## PbSnS$_{2}$ in Pmc2$_{1}$, #26
r²SCAN+rVV10 results
average Bader charge of Pb: 1.03 e
average Bader charge of Sn: 1.00 e
average Bader charge of S: -1.01 e

## Sr$_{3}$Sc(BO$_{3}$)$_{3}$ in R$\bar{3}$, #148
r²SCAN results
average Bader charge of Sr: 1.65 e
average Bader charge of Sc: 2.15 e
average Bader charge of B: 2.40 e
average Bader charge of O: -1.59 e